Simulation summary

monoclinic PtAu2CrO6 [#10]
functional: r2SCAN+U
formation energy: -0.86 eV per atom

CuPtS2 [P2/m]
functional: r2SCAN+rVV10
formation energy: -0.26 eV per atom

Ba3MoOSe4 [P4/mmm]
functional: r2SCAN
volume: 25.8 Å³ per atom

triclinic CdMn2UO6 [#2]
functional: r2SCAN+U
formation energy: -2.44 eV per atom

FeTe2 [Pnma]
functional: r2SCAN+rVV10
density: 8.02 g/cm³
cohesive energy: 3.34 eV/atom
lab value: FeTe2 (Pnnm): cohesive energy = 3.02 eV per atom (atomization enthalpy at 298 K, from formation enthalpy); FeTe2 (frohbergite, Pnnm): density = 8.094 g/cm³ (X-ray)

MoCr2Al8 [C2/m]
functional: r2SCAN
volume: 14.7 Å³ per atom

vaterite LuBO3 [#15]
functional: HSE06
theoretical least direct gap: 7.46 eV

monoclinic RbCO2N4 [#15]
functional: r2SCAN+rVV10
density: 2.84 g/cm³
energy above competing phases: 663 meV/atom
cohesive energy: 4.40 eV/atom